According to DFT-LDA, a neutral Sn-on-Pb antisite (site 1 of 4) in Pb4Cd3SnSe8 (Pm) (32-atom cell, from the pure elements) (remark: doubtful: it includes the strain energy of another functional's geometry) has a formation enthalpy of 0.3 eV.
At the r2SCAN meta-GGA level, a neutral Ag monovacancy in Rb2AgBr3Cl (Amm2, orthorhombic) (28-atom cell, μ_i = μ_i(pure element)) shows a formation enthalpy of 2.0 eV.
According to BEEF-vdW, a neutral Ni antisite on the Ag site in CoNi2AgAl4 (P4/mmm, tetragonal) (32-atom cell, μ_i = μ_i(pure element)) (remark: doubtful: it includes the strain energy of another functional's geometry) has a formation enthalpy of -1.6 eV.
According to r2SCAN meta-GGA, a neutral O vacancy (next to 1 As and 1 Mn) in H2MnAsO5 (C2/c) (36-atom cell) (remark: not the ground state) has a total spin moment per cell of 16 Bohr magnetons and a maximum atom-resolved spin moment of 3.464 Bohr magnetons.
According to r2SCAN+rVV10, Si replacing Ni in ilmenite-type nickel(II) titanate (substituted fraction x = 1/8) (remark: not the ground state) has a total spin moment per cell of 12 Bohr magnetons and a maximum atom-resolved spin moment of 1.586 Bohr magnetons.
According to PET-OMat-S (machine-learned potential), MnSiGe (Fmm2, orthorhombic) has a mean atomic volume of 13 Å3/atom.
According to HSE06 hybrid DFT, Ge replacing Ta in hexagonal ditantalum nitride (P-31m, trigonal) (substituted fraction x = 1/18) has a density of states N(E) averaged over approximately E_F ± 0.4 eV of 0.259 states/eV per atom.
At the r2SCAN meta-GGA level, ZrV9Mo2Si4 (P1, triclinic) (distant pair) shows a density of states N(E) averaged over approximately E_F ± 0.4 eV of 1.002 states/eV per atom.
At the DFT-LDA level, a neutral Ag vacancy (site 4 of 4) in Ag4Al7 (P1) (33-atom cell, Al-rich) (remark: doubtful: it includes the strain energy of another functional's geometry) shows a formation enthalpy of 0.7 eV.
At the PET-OMat-S (machine-learned potential) level, CaMg5Zn2 (Immm, orthorhombic) (remark: doubtful: it relaxed to a cell whose proportions differ from the given one's by over 8%) shows a heat of formation of -0.1 eV atom⁻¹.
According to r2SCAN+SOC, the VAu (010) surface (P21/m, monoclinic) (8.2 Å thick layer) has a work function φ of 4.2 eV.
At the r2SCAN+SOC level, Nb4VRu (P4/mmm, tetragonal) shows a mean atomic volume of 16 Å3/atom.
According to rVV10, a neutral Se interstitial in PtPd3Se8 (C2/m, monoclinic) (36-atom supercell) has a density of states N(E) averaged over approximately E_F ± 0.4 eV of 0.444 states/eV per atom.
At the TM level, YSc2Hf3C3N3 (Cm, monoclinic) shows a density of states N(E) averaged over approximately E_F ± 0.4 eV of 0.128 states/eV per atom.
At the Hartree-Fock level, Y replacing Zr in MgZrNb2O8 (P2, monoclinic) (substituted fraction x = 1/4) (remark: doubtful: the cell isn't fully relaxed) shows a total spin moment per cell of 1 Bohr magnetons and a maximum atom-resolved spin moment of 0.575 Bohr magnetons.
At the rMS-RPBEl level, neutral F in an interstitial position in yttrium scandate (R-3, rhombohedral) (40-atom supercell) shows a calculated max. energy gap near E_F of 3.360 eV and a calculated E_LUMO − E_HOMO of 1.352 eV. Experiment gives YScO3 (amorphous) a band gap of 6.0 eV (film).